Calculated properties

Compound & Symmetry & Method & Directionally averaged hole effective mass (harmonic mean) [m₀] \\
\hline
BaSnO₂ & Pmmn, No. 59 & r²SCAN & 1.780 \\
CaAgSeBr & R-3m & r²SCAN-L & 0.818 \\